| Crystal | Case | Functional | Remark | Result |
|---|---|---|---|---|
| the aqueous cleavage of the Si-O bond of Si(OH)3-OC2H5 (a cluster model of deposited SiO2) by water | 3 further explicit waters, in pure water, associative path | LC-ωPBE-D3(BJ)/SMD//B3LYP-D4 | this method missed its lab check; the change with temperature is unreliable | per-bond log10 TST rate (rate in s⁻¹) in water alone at T = 80 °C -2.6; per-bond log10 TST rate (rate in s⁻¹) in water alone at T = 160 °C -1.7 |
| hydrolytic cleavage of Si-O in Si(OH)3-OH facilitated by HF, in water | 3 further explicit waters, etchant at 1 mol/L, associative path | r2SCAN-D4/SMD//B3LYP-D4 | this method missed its lab check; the change with temperature is unreliable | log10 of the per-bond transition state theory rate in s⁻¹ at 80 °C in 1 M etchant 0.6 |
| aqueous Si-O hydrolysis of Si(OH)3-OPO(OH)2 with NH3 as helper (cluster model of phosphosilicate glass) | 3 further explicit waters, etchant at 1 mol/L, associative path | r2SCAN-D4/SMD//B3LYP-D4 | this method missed its lab check; the change with temperature is unreliable | log10 of the per-bond transition state theory rate in s⁻¹ at 80 °C in 1 M etchant 5.6 |
| oxidative attack of aqueous HO2⁻ on the Ge–Si bond of the Ge(SiH3)(OH)F–SiH3 cluster model of SiGe | 3 further explicit waters, etchant at 1 mol/L, multistep oxidation | PBE0-D3(BJ)/SMD//B3LYP-D4 | this method missed its lab check; the change with temperature is unreliable; ωB97M-V's barriers for Ge and SiGe are far above those from measured etch rates | log10 of the per-bond transition state theory rate in s⁻¹ at 80 °C in 1 M etchant 7.2 |
| cleavage of the Si–Ge bond by HF in water for the SiH(GeH3)F-GeH3 cluster model of SiGe | 3 further explicit waters, etchant at 1 mol/L, associative path | ωB97M-V/C-PCM//B3LYP-D4 | this method missed its lab check; the change with temperature is unreliable; ωB97M-V's barriers for Ge and SiGe are far above those from measured etch rates | log10 of the per-bond transition state theory rate in s⁻¹ at 80 °C in 1 M etchant -1.7 |
| aqueous SiH(SiH3)(OH)-H + H2O reaction (Si-H cleavage, Si cluster model) | 3 further explicit waters, in pure water, associative path | r2SCAN-D4/SMD//B3LYP-D4 | this method missed its lab check; the change with temperature is unreliable | per-bond log10 TST rate (rate in s⁻¹) in water alone at T = 80 °C -0.3; per-bond log10 TST rate (rate in s⁻¹) in water alone at T = 160 °C 0.6 |
| the aqueous cleavage of the Hf-O bond of Hf(OH)F2-OHf(OH)3 (a cluster model of HfO2) by H3PO4 | 3 further explicit waters, etchant at 1 mol/L, a path on which the metal first binds the new group | r2SCAN-D4/SMD//B3LYP-D4 | this method missed its lab check; the change with temperature is unreliable; the metal has fewer neighbors than in many solids, so may react far more easily than its film; the metal may hold too few waters; ωB97M-V's barriers on metals are below measured ones; forms with a further bridge, which can be much lower, were left out | log10 of the per-bond transition state theory rate in s⁻¹ at 80 °C in 1 M etchant 5.6; log10 of the per-bond transition state theory rate in s⁻¹ at 160 °C in 1 M etchant 6.5 |
| silicon oxidation by aqueous H2O2 in the cluster approximation (Si-Si bond of SiH(SiH3)2-SiH3) | no further explicit waters, etchant at 1 mol/L, one-step oxidation | r2SCAN-D4/SMD//B3LYP-D4 | this method missed its lab check; the change with temperature is unreliable; another saddle is lower in this method | log10 of the per-bond transition state theory rate in s⁻¹ at 80 °C in 1 M etchant -11.0 |
| HF-mediated Si–N bond breaking with H3O⁺ participation in the SiF3-NHSiF3 cluster model of SiN_x in aqueous media | 3 further explicit waters, etchant at 1 mol/L, its parts already together, associative path | r2SCAN-D4/SMD//B3LYP-D4 | this method missed its lab check; the change with temperature is unreliable; rough, as its top isn't a saddle; ωB97M-V's Si-N barriers are far below those from measured etch rates | log10 of the pseudo-first-order Eyring rate constant per bond in s⁻¹ at 80 °C and 1 mol/L preassociated etchant 7.2 |
| Mo-O hydrolysis step in acidic wet etching of MoO3 (modeled by the MoO2(OH)-OMoO2OH cluster) with aqueous H3O⁺ | 4 further explicit waters, etchant at 1 mol/L, hydrolysis | ωB97M-V/C-PCM//B3LYP-D4 | this method missed its lab check; the change with temperature is unreliable; the metal has fewer neighbors than in many solids, so may react far more easily than its film; the metal may hold too few waters; ωB97M-V's barriers on metals are below measured ones; forms with a further bridge, which can be much lower, were left out | log10 of the per-bond transition state theory rate in s⁻¹ at 80 °C in 1 M etchant 7.6; log10 of the per-bond transition state theory rate in s⁻¹ at 160 °C in 1 M etchant 6.5 |
| F⁻ attack on the germanium model cluster GeH2(GeH3)-GeH3 with Ge–Ge bond rupture in aqueous solution | no further explicit waters, etchant at 1 mol/L, direct path with no adduct | PBE0-D3(BJ)/SMD//B3LYP-D4 | this method missed its lab check; the change with temperature is unreliable; rough, as its top isn't a saddle; with so few waters the barrier may be far off; ωB97M-V's barriers for Ge and SiGe are far above those from measured etch rates | log10 of the per-bond transition state theory rate in s⁻¹ at 80 °C in 1 M etchant 2.2 |
| aqueous Si–Ge oxidation reaction between Br2 and the SiH2(GeH3)–GeH3 molecular cluster model of SiGe | 3 further explicit waters, etchant at 1 mol/L, one-step oxidation | PBE0-D3(BJ)/SMD//B3LYP-D4 | this method missed its lab check; the change with temperature is unreliable; ωB97M-V's barriers for Ge and SiGe are far above those from measured etch rates | log10 of the per-bond transition state theory rate in s⁻¹ at 80 °C in 1 M etchant 0.7 |
| aqueous cleavage of the Ge-H bond of Ge(GeH3)3-H (a cluster model of germanium) by HF with H3O⁺ | 3 further explicit waters, etchant at 1 mol/L, its parts already together, direct path with no adduct | ωB97M-V/C-PCM//B3LYP-D4 | this method missed its lab check; the change with temperature is unreliable; ωB97M-V's barriers for Ge and SiGe are far above those from measured etch rates | log10 of the pseudo-first-order Eyring rate constant per bond in s⁻¹ at 80 °C and 1 mol/L preassociated etchant -9.8 |
| the aqueous cleavage of the Ge-H bond of Ge(SiH3)3-H (a cluster model of SiGe) by HF with H3O⁺ | 3 further explicit waters, etchant at 1 mol/L, its parts already together, direct path with no adduct | ωB97M-V/C-PCM//B3LYP-D4 | this method missed its lab check; the change with temperature is unreliable; ωB97M-V's barriers for Ge and SiGe are far above those from measured etch rates | log10 of the pseudo-first-order Eyring rate constant per bond in s⁻¹ at 80 °C and 1 mol/L preassociated etchant -10.6 |
| the aqueous cleavage of the In-P bond of In(OH)2(H2O)-PH2 (a cluster model of InP) by acid hydrolysis with H3O⁺ | 3 further explicit waters, etchant at 1 mol/L, hydrolysis | PBE0-D3(BJ)/SMD//B3LYP-D4 | this method missed its lab check; the change with temperature is unreliable; the metal has fewer neighbors than in many solids, so may react far more easily than its film; the metal may hold too few waters; ωB97M-V's barriers on metals are below measured ones | log10 of the per-bond transition state theory rate in s⁻¹ at 80 °C in 1 M etchant 1.6; log10 of the per-bond transition state theory rate in s⁻¹ at 160 °C in 1 M etchant 3.8 |
| H3PO4-assisted hydrolysis of the Si–N bond in the SiCN cluster model Si(NH2)3-NHSi(CH3)3 in aqueous solution | 3 further explicit waters, etchant at 1 mol/L, associative path | r2SCAN-D4/SMD//B3LYP-D4 | this method missed its lab check; the change with temperature is unreliable; probably overstates the barrier, as another protonated group would leave first; another of the molecules may react from a side branch more easily; rough, as its top isn't a saddle; ωB97M-V's Si-N barriers are far below those from measured etch rates | log10 of the per-bond transition state theory rate in s⁻¹ at 80 °C in 1 M etchant 6.8; log10 of the per-bond transition state theory rate in s⁻¹ at 160 °C in 1 M etchant 8.3 |